First-principles data

bare (0001) face of ruthenium, reaction Hf(NMe2)4 → Hf(NMe2)3* + NMe2* (Hf(NMe2)4 = tetrakis(dimethylamido)hafnium) at a full inhibitor layer of iodoethane (bound by EtI → C2H4* + I* + ½ H2; 2.5 per nm²), surface cell area 1.57 nm²; optB88-vdW//r2SCAN+rVV10 (remark: not checked against measurements; the inhibitors move aside, over an unknown barrier); reaction energy (from the separated reactants to the adsorbed products) 0.03 eV
reaction Mo(N(CH3)2)4(NH)* → Mo(N(CH3)2)3(NH)* + N(CH3)2* on Mo/N-terminated β-Mo2N(001); rev-vdW-DF2 (remark: this method puts whole depositions too far uphill); reaction energy (each species adsorbed separately) -0.98 eV
the reaction acac* + CH3OH* → Hacac* + CH3O* on Mo(110), Hacac: acetylacetone (enol), acac: acetylacetonate; optB88-vdW//rev-vdW-DF2 (remark: not checked against measurements); reaction energy (each species adsorbed separately) -0.23 eV
amorphous Al2O3 with 7.2 OH/nm², reaction [C4H10O3P]* + Mo(cht)(CO)3 → [C4H10O3P]Mo(cht)(CO)2* + CO (Mo(cht)(CO)3 = tricarbonyl(cycloheptatriene)molybdenum) at a full inhibitor layer of butylphosphonic acid (bound by BuPO3H2 + OH* → PC4H10O3* + H2O; 5.4 per nm²), less one molecule per cell,, surface cell area 1.11 nm²; rev-vdW-DF2//r2SCAN+rVV10 (remark: not checked against measurements; one patch of a glass that a learned potential made; the reference layer relaxed to a lower form; the slab has a lower form); reaction energy (from the separated reactants to the adsorbed products) 1.55 eV
reaction Ni(CH3CH(CH2)NCHCHNCH(CH3)CH3)* → Ni* + CH3CH(CH2)NCHCHNCH(CH3)CH3* on Ni-terminated δ-Ni2Si(100) (axes b < a < c); optB88-vdW//rev-vdW-DF2 (remark: this method puts whole depositions too far uphill); reaction energy (each species adsorbed separately) 0.02 eV
bare W(110), reaction WCl5 → WCl4* + Cl* at a full inhibitor layer of acetylacetone (enol) (bound by Hacac → C5H7O2* + ½ H2; 2.7 per nm²), 1.48 nm² cell; r2SCAN+rVV10 (remark: not checked against measurements); reaction energy (from the separated reactants to the adsorbed products) -0.74 eV
NO* dissociation into N* + O* over Si-terminated IrSi(011) (axis order b < a < c); optB88-vdW//rev-vdW-DF2 (remark: not checked against measurements); reaction energy (each species adsorbed separately) -0.94 eV
dissociation of adsorbed AlH(CH3)Cl into AlH(CH3)* and Cl* on Al-terminated θ-CuAl2(001); rev-vdW-DF2 (remark: this method puts whole depositions too far uphill); reaction energy (each species adsorbed separately) 0.14 eV
amorphous SiO2 with 4.1 OH/nm², reaction [C4H11O2Si]* + Mo(CO)6 → [C4H11O2Si]Mo(CO)5* + CO at a full inhibitor layer of butyltrihydroxysilane (bound by Si(nBu)(OH)3 + H* → SiC4H11O2* + H2O; 2.8 per nm²), surface cell area 1.45 nm²; optB88-vdW//r2SCAN+rVV10 (remark: not checked against measurements; one patch of a glass that a learned potential made; the separated products may be too high; the slab has a lower form); reaction energy (from the separated reactants to the separated products) 0.22 eV
amorphous HfO2 with 6.7 OH/nm², reaction Ru(tmm)(CO)3 → Ru(tmm)(CO)2* + CO (Ru(tmm)(CO)3 = tricarbonyl(trimethylenemethane)ruthenium) at a full inhibitor layer of aniline (bound by aniline + OH* → C6H6N* + H2O; 4.2 per nm²), less one molecule per cell,, surface cell area 1.19 nm²; HSE06-D3(BJ)//r2SCAN+rVV10 (remark: not checked against measurements; one patch of a glass that a learned potential made); reaction energy (from the separated reactants to the separated products) 1.61 eV
silicon (111) with a full monolayer of OH, one on each top-layer atom, etch step (*Si)3Si(OH) + HBr(g) → (*Si)3SiBr + H2O(g) (HBr replacing OH), cell area 1.15 nm²; rev-vdW-DF2//r2SCAN+rVV10 (remark: not checked against measurements); reaction energy (from the separated reactants to the separated products) -0.33 eV; reaction energy (from the separated reactants to the adsorbed products, before desorption) -0.55 eV; desorption energy of the gaseous product 0.22 eV
w-CoO(0001) with a bridging OH density of 5.7 × 10¹⁴ cm⁻² (Co native oxide model), reaction [C2H3O2]* + MoO2Cl2 → Cl* + [C2H3O2]MoO2Cl* at a full inhibitor layer of acetic acid (bound by AcOH + OH* → C2H3O2* + H2O; 5.7 per nm²), surface cell area 1.40 nm²; r2SCAN+rVV10 (remark: not checked against measurements; in the adsorbed product the ligand only bridges to the surface); reaction energy (from the separated reactants to the adsorbed products) -0.98 eV
formation of iPr-amd* and SiI* from SiIN(C(CH3)(NCH(CH3)2))(CH(CH3)2)* on the NiSi2(111) surface terminated by Si atoms, iPr-amd: N,N'-diisopropylacetamidinate; r2SCAN+rVV10//rev-vdW-DF2 (remark: not checked against measurements); reaction energy (each species adsorbed separately) -0.06 eV
step in which adsorbed AlH(CH3)2Br and adsorbed TaBr4 react to give adsorbed Al(CH3)2Br and adsorbed TaHBr4 on Al-terminated Al3Ta(110); rev-vdW-DF2 (remark: this method puts whole depositions too far uphill); reaction energy (each species adsorbed separately) 0.01 eV
bare (111) face of copper, reaction Hf(NMe2)4 → Hf(NMe2)3* + NMe2* (Hf(NMe2)4 = tetrakis(dimethylamido)hafnium) at a full inhibitor layer of methanesulfonic acid (bound by MeSO3H → CH3SO3* + ½ H2; 5.4 per nm²), surface cell area 1.48 nm²; rev-vdW-DF2//r2SCAN+rVV10 (remark: not checked against measurements; other bonds change too; the inhibitors move aside, over an unknown barrier; the reference layer relaxed to a lower form); reaction energy (from the separated reactants to the adsorbed products) 0.47 eV
otherwise H-terminated Si(001)-(2×1) with a top layer of Ge, reaction GeH2* → Ge* + H2(g) (elimination from an adsorbed fragment; the group's H leaves with one of its own H atoms) bridging neighbouring atoms of two dimers in one row (Ge and Ge), 2.36 nm² supercell; RPBE//r2SCAN+rVV10 (remark: not checked against measurements); reaction energy (to the separated products) 0.27 eV; reaction energy (to the adsorbed products, before desorption) 0.27 eV; desorption energy of the gaseous product 0.00 eV
the reaction CH3CH2C(O)CHCCHCH* + O* → CH3CH2C(O)CHCCHC* + OH* on Ir(211); rev-vdW-DF2 (remark: not checked against measurements); reaction energy (each species adsorbed separately) 0.01 eV
(0001) surface of β-Si3N4 terminated by NH2 (6.0 nm⁻²) and NH (6.0 nm⁻²), etch step (*N)2(*NH)Zr(NH2) + HF(g) → (*N)2(*NH)ZrF + NH3(g) (HF replacing NH2; Zr in place of the reacting Si atom; the site also has a dative bond to *NH), cell area 1.50 nm²; HSE06-D3(BJ)//r2SCAN+rVV10 with a ωB97M-V cluster correction (remark: not checked against measurements); reaction energy (from the separated reactants to the separated products) -1.38 eV; reaction energy (from the separated reactants to the adsorbed products, before desorption) -1.82 eV; desorption energy of the gaseous product 0.44 eV
reaction CH3C(CH2)CH2* → tmm* + H* on Si-terminated tetragonal MoSi2(112), tmm: trimethylenemethane; optB88-vdW//rev-vdW-DF2 (remark: not checked against measurements); reaction energy (each species adsorbed separately) -0.25 eV
the reaction Ti(NH3)F4* → Ti(NH2)(HF)F3* on N/Ti-terminated TiN(100); rev-vdW-DF2 (remark: this method puts whole depositions too far uphill); reaction energy (each species adsorbed separately) 1.30 eV
loss of one N atom from adsorbed NHN to the Rh(211) surface, leaving NH* and N*; optB88-vdW//rev-vdW-DF2 (remark: not checked against measurements); reaction energy (each species adsorbed separately) -0.94 eV
H-terminated Si(001)-(2×1) with a single Sb atom as the dimer partner of the first atom, reaction H* + H* → H2(g) (recombinative desorption) at neighbouring atoms of two dimers in one row (Si-H and Si-H), Sb without H, 2.36 nm² supercell; RPBE//r2SCAN+rVV10 (remark: not checked against measurements); reaction energy (to the separated products) 2.10 eV; reaction energy (to the adsorbed products, before desorption) 2.12 eV; desorption energy of the gaseous product -0.02 eV
Co(0001) with a terrace Br density of 4.8 per nm², etch step *CoBr + *Br → CoBr2(g) (the Co is an adatom, and takes Br from the terrace), 0.84 nm² supercell; RPBE//r2SCAN+rVV10 (remark: not checked against measurements); reaction energy (to the adsorbed product in its lowest form found) -0.05 eV
elementary step TaI5* + * → TaI4* + I* on TaSi2(10-12) with Si termination; RPBE//rev-vdW-DF2 (remark: this method puts whole depositions too far uphill; the surface itself rearranges); reaction energy (each species adsorbed separately) -1.15 eV